Calculated properties

PBEsol on HSE06 geometries run on ordered Hf₀.₅Zr₀.₅O₂ (space group Pc, No. 7), (La_Hf + Ti_Hf) complex, polar orthorhombic phase, Hf and Zr in alternate (001) planes, charge 0, spin 1/2, about C1 symmetry, nucleus: Zr with 7 O at 2.03 to 2.24 Å, 3.21 Å from the atom with the most spin (remark: a lower, rearranged state exists) finished: net spin on the atom (in its Voronoi cell) = -0.004 electrons
HSE run on baddeleyite-type HfO₂, (C_O + Sc_Hf) complex, charge 0, spin 1/2, on the O site with 3 Hf at a mean 2.08 Å, about C1 symmetry, nucleus: Hf with 6 O at 2.01 to 2.29 Å and 1 C at 2.49 Å, 2.49 Å from the atom with the most spin finished: net spin on the atom (in its Voronoi cell) = 0.073 electrons, net s spin on the atom (in its PAW sphere) = 0.002 electrons, net p spin on the atom (in its PAW sphere) = 0.004 electrons, net d spin on the atom (in its PAW sphere) = 0.056 electrons
r2SCAN on HSE06 geometries run on 4H-SiC, (S_C + Nᵢ) complex, 4H polytype, charge 0, spin 1/2, on the hexagonal site of C, about C1 symmetry, nucleus: C with 4 Si at 1.86 to 1.90 Å, 1.86 Å from the atom with the most spin (remark: this charge is never the stable one) finished: net spin on the atom (in its Voronoi cell) = 0.029 electrons